Calculated properties

- 4H-silicon carbide, chlorine-arsenic pair (Cl_{C}–As_{Si}), 4H polytype, charge -1, spin 1/2, on the hexagonal site of C and the hexagonal site of Si, about C1 symmetry, nucleus: Si with 4 C at 1.88 to 1.89 Å, 2.67 Å from the atom with the most spin: DD-PBE0 on HSE06 geometries (remark: the isotropic part lacks core polarization) isotropic part of the ²⁹Si hyperfine tensor -27.4 MHz, axial component b of the ²⁹Si hyperfine tensor (A∥ = a + 2b) -1.41 MHz